Within WC, Ag4SiGeS6 (space group Cm) (remark: doubtful: it includes the strain energy of another functional's geometry) is found to have an energy of mixing from Ag2GeS3 and Ag2SiS3 in the Cmc21 structure of -0.077 meV/atom.